Simulation summary

1. triclinic ordered Hf0.5Zr0.5S2 (#1): r²SCAN+D3(BJ) formation energy from the elements -1.9 eV atom⁻¹
2. tetragonal SnHfSr2O6 (#87): r²SCAN formation energy from the elements -3.1 eV atom⁻¹
3. Ti4PdPt3Ge4 (P-43m): PET-MAD-S 1.6 (machine-learned potential) formation energy from the elements -0.9 eV atom⁻¹
4. monoclinic Al2NiRh (#12): PET-OMat-S (machine-learned potential) formation energy from the elements -0.6 eV atom⁻¹